the transition state of the gas-phase reaction Hf(CH3)2Cp2 + Si(OH)3(Si(OH)3) → Hf(Si(OH)3)(CH3)2Cp + Si(OH)3(cyclo[CHCHCHCHCH]), singlet path; second reactant: a molecular model of an oxygen vacancy, which is an Si-Si bond; surface modeled: silica / ωB97X-D3(BJ) (remark: another of the model's groups binds in the highest saddle, which may lie too low) / magnitude of the imaginary frequency: 96 cm-1 / Hf-O distance (shorter additional bond between the two reactants): 2.28 Å / Hf-O Mayer bond order (shorter additional bond between the two reactants): 0.41 / Hf-O distance (longer additional bond between the two reactants): 2.32 Å / Hf-O Mayer bond order (longer additional bond between the two reactants): 0.37 / C-H distance (additional bond between the two reactants): 1.96 Å
sinoite (Si2N2O), carbon–nitrogen defect pair (C_N–N_O), charge -1, spin 1/2, about C1 symmetry, nucleus: Si with 1 O at 1.63 Å, 2 N at 1.73 Å and 1 C at 1.79 Å, 1.79 Å from the atom with the most spin / PBEsol on HSE06 geometries / net spin on the atom (in its Voronoi cell): 0.021 electrons
MoO2F2* dissociation to MoOF2* + O* on Si/Mo(110) with 10.7 Si atoms/nm², 1.12 nm² cell / RPBE//rev-vdW-DF2 (remark: the barrier may be too high, as the path starts above the reactants' lowest state; the clean surface was searched harder than the layer) / energy of the transition state less that on the clean surface, both relative to the gas: 2.31 eV
fluorinated monoclinic HfO2(-111), with 18.3 F per nm², one impact of a neutral 25 eV Ne atom, incident along the normal, on a line that passes 1.14 Å from F 1.0 Å above the top and 1.30 Å from Hf 0.5 Å below the top, slab at 0 K, at the moment of the greatest force on the projectile / PBEsol on r2SCAN geometries (remark: not checked against measurements; one trajectory, not a mean) / potential energy (relative to the slab at rest and the projectile far away): 5.42 eV
hydrogen-passivated (2×1) reconstruction of the germanium (001) surface, outside the reaction site, reaction P(SiH3)3(g) → P(SiH3)2* + SiH3* (dissociative adsorption) at the two atoms of one dimer (bare Ge and bare Ge), 2.56 nm² cell / HSE06-D3(BJ)//r2SCAN+rVV10 (remark: not checked against measurements) / adsorption energy before reaction (negative if bound): -1.71 eV / reaction energy (from the separated reactants to the product): -2.42 eV
WC (P-6m2), rhenium diffusing by the vacancy mechanism, on W's site, paired with a vacancy of W / RPBE on r2SCAN geometries (remark: not checked against measurements) / solute-vacancy binding energy (positive if they attract): 0.12 eV
the reaction SiH2I2* → SiHI2* + H* on Co/Si-terminated CoSi(100) precovered with 3.4 CO per nm², 1.17 nm² cell / harmonic transition-state theory on r2SCAN+rVV10//rev-vdW-DF2 (remark: the same calculation in rev-vdW-DF2 missed its lab check on clean surfaces' barriers; the slab's lower magnetic state isn't used) / log10 of the backward rate constant in s⁻¹ (300 °C, per site at unit coverages): 10.5 / log10 of the reaction probability per collision from the gas (300 °C, if the layer doesn't block it): 0.0
aqueous oxidation of the Si-Sb bond of SiH2(OH)-SbH2 (a cluster model of antimony-doped silicon) by H2O2 with HF, 3 further explicit waters, etchant at 1 mol/L, its parts already together, one-step oxidation / PBE0-D3(BJ)/SMD//B3LYP-D4 (remark: this method missed its lab check) / Gibbs energy barrier at 25 °C (largest rise from the reactants or any minimum reached first): 81.0 kJ/mol / log10 of the Eyring rate per bond in s⁻¹ (25 °C, 1 mol/L of preassociated etchant): -1.4